First-principles data

Within r²SCAN+rVV10, Na2HgSe2 (No. 139) is found to have an EFG tensor eigenvalue V_zz for Hg of -72.3 ×10²¹ V/m² and an asymmetry parameter η of the Hg EFG tensor of 0.00. Within r²SCAN+rVV10, PtRhTe2 (No. 160) is found to have an EFG tensor eigenvalue V_zz for Pt of 4.18 ×10²¹ V/m² and an asymmetry parameter η of the Pt EFG tensor of 0.00. Within DFT-r2SCAN, La8Y2In (No. 12) is found to have an EFG tensor eigenvalue V_zz for Y of 3.38 ×10²¹ V/m², an asymmetry parameter η of the Y EFG tensor of 0.65, an EFG tensor eigenvalue V_zz for In of 1.39 ×10²¹ V/m², an asymmetry parameter η of the In EFG tensor of 0.33, an In quadrupolar coupling magnitude of 25.9 MHz and a highest nuclear quadrupole resonance frequency of indium of 4.27 MHz. Within DFT-r2SCAN, V2IrN (No. 166) is found to have an EFG tensor eigenvalue V_zz for Ir of -13.8 ×10²¹ V/m² and an asymmetry parameter η of the Ir EFG tensor of 0.00. IrV3O9 (No. 15) was studied in r²SCAN+U, where its EFG tensor eigenvalue V_zz for Ir equals -5.04 ×10²¹ V/m², its asymmetry parameter η of the Ir EFG tensor equals 0.43, its Ir quadrupolar coupling magnitude equals 99.5 MHz and its highest nuclear quadrupole resonance frequency of iridium equals 51.3 MHz. Within r²SCAN+U, CoAlIrO6 (No. 163) is found to have an EFG tensor eigenvalue V_zz for Ir of 9.65 ×10²¹ V/m², an asymmetry parameter η of the Ir EFG tensor of 1, an Ir quadrupolar coupling magnitude of 190 MHz and a highest nuclear quadrupole resonance frequency of iridium of 110 MHz. Within r²SCAN+rVV10, La2PtTe (No. 194) is found to have an EFG tensor eigenvalue V_zz for Pt of -7.15 ×10²¹ V/m² and an asymmetry parameter η of the Pt EFG tensor of 0.00. AuCr2HS4 (P-6m2) was studied in DFT-r2SCAN, where its EFG tensor eigenvalue V_zz for Au equals -47.4 ×10²¹ V/m², its asymmetry parameter η of the Au EFG tensor equals 0.00, its Au quadrupolar coupling magnitude equals 628 MHz and its highest nuclear quadrupole resonance frequency of gold equals 314 MHz. La2NiIrZn4 (Amm2) was studied in DFT-r2SCAN, where its EFG tensor eigenvalue V_zz for Ir equals 37.3 ×10²¹ V/m² and its asymmetry parameter η of the Ir EFG tensor equals 0.74. Within DFT-r2SCAN, K2IrTa3O12 (No. 166) is found to have an EFG tensor eigenvalue V_zz for Ir of -15.7 ×10²¹ V/m² and an asymmetry parameter η of the Ir EFG tensor of 0.00. La4AuGaN (No. 63) was studied in DFT-r2SCAN, where its EFG tensor eigenvalue V_zz for Au equals 40.3 ×10²¹ V/m², its asymmetry parameter η of the Au EFG tensor equals 0.02, its Au quadrupolar coupling magnitude equals 534 MHz and its highest nuclear quadrupole resonance frequency of gold equals 267 MHz. Within DFT-r2SCAN, Sr3Pd7Au2 (No. 166) is found to have an EFG tensor eigenvalue V_zz for Au of -25.4 ×10²¹ V/m², an asymmetry parameter η of the Au EFG tensor of 0.00, an Au quadrupolar coupling magnitude of 336 MHz and a highest nuclear quadrupole resonance frequency of gold of 168 MHz. YScPt2Ga2 (No. 164) was studied in DFT-r2SCAN, where its EFG tensor eigenvalue V_zz for Pt equals 39.5 ×10²¹ V/m² and its asymmetry parameter η of the Pt EFG tensor equals 0.00. Rb3CuHg2F9 (C2/m) was studied in r²SCAN+U, where its EFG tensor eigenvalue V_zz for Hg equals -9.83 ×10²¹ V/m² and its asymmetry parameter η of the Hg EFG tensor equals 0.30. Within DFT-r2SCAN, YIr2Ga3 (Cmcm) is found to have an EFG tensor eigenvalue V_zz for Ir of -14.3 ×10²¹ V/m², an asymmetry parameter η of the Ir EFG tensor of 0.83, an Ir quadrupolar coupling magnitude of 282 MHz and a highest nuclear quadrupole resonance frequency of iridium of 157 MHz. TaWIr2 (No. 123) was studied in DFT-r2SCAN, where its EFG tensor eigenvalue V_zz for Ir equals -2.29 ×10²¹ V/m², its asymmetry parameter η of the Ir EFG tensor equals 0.56, its Ir quadrupolar coupling magnitude equals 45.2 MHz and its highest nuclear quadrupole resonance frequency of iridium equals 23.7 MHz.